DFT results

beta-Si3N4 in P6_3/m, Pd diffusing interstitially, path: the lowest for long-range travel along one line, charge 0; PBEsol (remark: not checked against measurements); lowest principal value of the elastic dipole difference, saddle point minus orientation-averaged ground state (positive = expansive): -1.4 eV; intermediate principal value of the saddle-point elastic dipole tensor relative to the orientation-averaged ground state (positive = expansive): 0.9 eV; highest principal value of the activation elastic dipole tensor (saddle point minus orientation-averaged ground state, positive for expansion): 0.9 eV
bare TiN(100), reaction Hf(NEtMe)4 → Hf(NEtMe)3* + NEtMe* (Hf(NEtMe)4 = tetrakis(ethylmethylamido)hafnium), 1.16 nm² cell, gas at 10 Pa; transition-state theory on optB88-vdW//r²SCAN+rVV10 (remark: r2SCAN+rVV10 missed its lab check on sticking probabilities; crowded by its periodic images; with estimated vibrations); lg(k/s⁻¹) for the reaction starting from the adsorbed state, 250 °C: 0.8
Ni2Si in Pnma, (011) slab, outer planes as cut: Ni2/Ni2/Ni2/Ni2 at depths of 0.0/0.9/1.2/2.0 Å, axes: 5.0 × 3.7 × 7.0 Å; optB88-vdW//rev-vdW-DF2 (remark: not checked against measurements); E_surf (at mid-range chemical potentials): 3.1 J/m^2
W in Im-3m, Sc substituting for W at the unstable stacking fault for 1/2[1-11] slip on (110); r²SCAN (remark: not checked against measurements); E_seg at the site nearest the fault plane, negative for binding: -0.320 eV; change in fault energy per 1% of sites, estimated for a dilute random solid solution: -6.6 mJ/m²
amorphous In-Ga-O with In:Ga = 3:1, O atom (bonded to 1 In and 2 Ga; 2.72 Å from the defect) at interstitial H (charge -1; as H on metal; nearest metals Ga at 1.5 Å, Ga at 3.0 Å, In at 3.0 Å, Ga at 3.1 Å and Ga at 3.2 Å); r²SCAN (remark: such values missed their lab check; a learned potential made the glass; usually not the lowest form at this charge); electric quadrupole coupling constant C_Q of the O-17 nucleus: 4.30 MHz; EFG asymmetry parameter η: 0.69
gaseous F2, name: fluorine; binary-encounter-Bethe (BEB) theory on Hartree-Fock orbitals with an ωB97M-V threshold (remark: not checked against measurements); electron kinetic energy at the ionisation cross-section peak (E_peak): 128 eV
Cu2BaSb2 in P4/nmm, after r2SCAN structural relaxation; LAK + Boltzmann transport with a constant mean free path (remark: not checked against measurements); transverse ordinary magnetoresistance Δρ/ρ_0 (three-axis mean, B × mean free path = 100 T·nm): 3.3 %; transverse ordinary magnetoresistance Δρ/ρ_0 (three-axis mean, B × mean free path = 1000 T·nm): 85 %; orbital LMR at B × MFP = 100 T nm (mean of three axes): 0.64 %; orbital LMR at B × MFP = 1000 T nm (mean of three axes): 9.0 %
diamond (C), B_C–V_C center, charge 0, spin 1/2, about Cs symmetry, nucleus: B with 3 C at 1.55 Å, part of the defect, 2.69 Å from the atom with the most spin; DD-PBE0 on HSE06 geometries (remark: may be spin-contaminated); ¹¹B isotropic HFCC: -3.73 MHz; ¹¹B anisotropic hyperfine constant b (A∥ = a + 2b): -0.71 MHz; C_Q(¹¹B): 5.02 MHz; site spin magnetisation (Voronoi-cell integration): -0.011 electrons
amorphous Al2O3 with 7.2 OH per nm², reaction O-H* + MoOCl4 → O-MoOCl3* + HCl at a full inhibitor layer of (dimethylamino)trimethylsilane (bound by SiMe3(NMe2) + H* → SiC3H9* + C2H7N; 2.7 per nm²), less one molecule per cell,, 1.11 nm² cell, gas at 10 Pa; transition-state theory on rev-vdW-DF2//r²SCAN+rVV10 (remark: not checked against measurements; one patch of a glass that a learned potential made; the slab has a lower form; with estimated vibrations); Arrhenius activation energy of the reaction from the adsorbed state at 400 °C: 0.07 eV; lg(k/s⁻¹) for the reaction starting from the adsorbed state, 400 °C: 11.6; log10 of the reverse rate constant in s⁻¹ at 400 °C: 6.7; base-10 logarithm of the reactive sticking coefficient, 400 °C: -0.6
freestanding (101)-oriented ZrO2 thin film 12 cation layers thick, cut from the ferroelectric orthorhombic Pca2_1 phase, bare slab, polar direction along c, face labels follow the polarization of the bulk-truncated structure; r²SCAN+rVV10 (remark: not checked against measurements; the film left that phase as it relaxed, and what it became depends on the search); effective co-ordination number of cation layer 1, counting inwards from the face with positive bound polarisation charge: 5.2; effective co-ordination number of cation layer 2, counting inwards from the face with positive bound polarisation charge: 5.9; effective co-ordination number of cation layer 3, counting inwards from the face with positive bound polarisation charge: 6.5; effective co-ordination number of cation layer 4, counting inwards from the face with positive bound polarisation charge: 6.4; effective co-ordination number of cation layer 5, counting inwards from the face with positive bound polarisation charge: 6.6; effective co-ordination number of cation layer 6, counting inwards from the face with positive bound polarisation charge: 6.6
amorphous SiO2 after drying, with 1.4 free OH/nm² and exposed, strained Si centers, C atom (in C2H5; bonded to 2 H and C, and to Si of the surface) of reacted AlEt3 (split into C4H10Al (on O) and C2H5 (on Si)), adsorbed at a surface density of 0.69 × 10¹⁴ per cm²; r²SCAN ΔSCF on r²SCAN+rVV10 geometries (remark: its lab check passed, but had no case like this; one small patch, and a learned potential made the glass; the surface is metastable, as it has a lower form; other products may be lower); C 1s binding energy (referenced to the vacuum level of the adsorbate-free surface, calibrated to one measured line): 290.27 eV
polar orthorhombic (Pca21) ZrO2 with Mg on 3.12% of the cation sites and compensating vacancies on 1.56% of the O sites, (111) film at 0% biaxial strain, one quasi-random Zr31MgO63 cell; r²SCAN+rVV10; mean Bader net atomic charge on magnesium: 1.77 e; mean Bader net atomic charge on zirconium: 2.69 e; mean Bader net atomic charge on oxygen: -1.35 e